DFT results

According to optB88-vdW//rev-vdW-DF2, CH₂CC on the mixed cobalt/silicon-terminated CoSi₂ (110) surface (remark: the same calculation in rev-vdW-DF2 missed its lab check) has a formation energy (reference species: CH₄(g), H₂(g)) of 4.04 eV. According to rev-vdW-DF2, OOH adsorbed on Ir(111) precovered with 3.1 acac per nm² (1.61 nm² cell, acac: acetylacetonate) (remark: this method missed its lab check on clean surfaces; the layer rearranges into a lower form than its reference; an adsorbed state may be short-lived; the layer has a lower arrangement that the search missed; the search may have missed a lower arrangement of the layer) has a formation energy (reference species: H₂O(g), H₂(g)) of 3.55 eV. At the HSE06 (relaxed in HSE06) level, interstitial F in amorphous In2O3 (at a site where it rests at charge -1 as a fluoride ion, with F bonded to In at 2.21 Å, In at 2.22 Å, In at 2.44 Å, Fermi level at the conduction band minimum, against ½F2) (remark: a learned potential made the glass; not checked against measurements; one site in one model) shows a defect formation energy, q = -1 of -2.90 eV. At the rev-vdW-DF2 level, CH₃CH₂CH₂ on Al-terminated ZrAl₃(110) with the ZrAl₃-type (D0₂₃) structure (remark: this method missed its lab check) shows a formation energy (reference species: CH₄(g), H₂(g)) of 1.51 eV. According to HISS, an As vacancy near the interface of Al2O3 on As-terminated In0.5Ga0.5As(001) (6.8 Å into the In0.5Ga0.5As from interface 1, the upper As-terminated (001) face of In0.5Ga0.5As against Al2O3, at a site bonded to 2 Ga + 2 In, Fermi level at the VBM of In0.5Ga0.5As, against grey As) (remark: one site in one model; includes a wider rearrangement of the stack; not checked against measurements) has a formation energy (q = -2) of 5.55 eV. At the r2SCAN+rVV10//rev-vdW-DF2 level, SiH3 adsorbed on Mo(321) precovered with 1.8 acac per nm² (1.67 nm² cell, acac: acetylacetonate) (remark: the same calculation in rev-vdW-DF2 missed its lab check on clean surfaces; the layer has a lower arrangement that the search missed) shows a formation energy (reference species: SiH₄(g), H₂(g)) of -2.89 eV. At the RPBE//rev-vdW-DF2 level, an adsorbed O atom on the Si-terminated tetragonal WSi₂(112) surface precovered with 14.5 Si atoms/nm² (1.24 nm² of surface per periodic cell) (remark: the same calculation in rev-vdW-DF2 missed its lab check on clean surfaces; the surface itself rearranges; the layer rearranges into a lower form than its reference; an adsorbed state may be short-lived; the search may have missed a lower arrangement of the layer) shows a formation energy (reference species: H₂O(g), H₂(g)) of -1.17 eV and an E_ads − E_ads(clean surface), positive if weaker of -0.62 eV. At the RPBE//rev-vdW-DF2 level, CH₃N(CH₂)NH on the (111) surface of platinum (remark: the same calculation in rev-vdW-DF2 missed its lab check) shows an E_form (ref. CH₄(g), NH₃(g), H₂(g)) of 4.51 eV. At the RPBE//rev-vdW-DF2 level, CH₃O on the mixed hafnium/nitrogen-terminated HfN (100) surface (remark: the same calculation in rev-vdW-DF2 missed its lab check) shows an E_form (ref. CH₄(g), H₂O(g), H₂(g)) of -0.25 eV. According to HSE06, interstitial H near the interface of SiO2 on Si0.75Ge0.25(110) strained to Si (2.2 Å into the Si0.75Ge0.25 from interface 1, bonded to 2 Si at charge +1, bonded to 1 Si at charge -1, Fermi level at the VBM of Si0.75Ge0.25, against H2 molecules) (remark: one site in one model; not checked against measurements) has a formation energy (q = +1) of 0.80 eV, a formation energy (q = 0) of 1.14 eV and a formation energy (q = -1) of 1.80 eV. According to RPBE//rev-vdW-DF2, CH₂C(CH)CH₂ surface species on a Ni₂Al₃(10-11) slab with aluminum termination (remark: the same calculation in rev-vdW-DF2 missed its lab check) has a formation energy (reference species: CH₄(g), H₂(g)) of 4.00 eV. According to r2SCAN+rVV10//rev-vdW-DF2, SiH2I adsorbed on Co/Si-terminated CoSi(100) precovered with 8.5 Cl per nm² (1.17 nm² cell) (remark: the same calculation in rev-vdW-DF2 missed its lab check on clean surfaces; the surface itself rearranges; the layer rearranges into a higher form than its reference, and a lower one may exist; the slab's lower magnetic state isn't used) has an E_form (ref. SiH₄(g), HI(g), H₂(g)) of -0.59 eV and an E_ads − E_ads(clean surface), positive if weaker of 2.43 eV.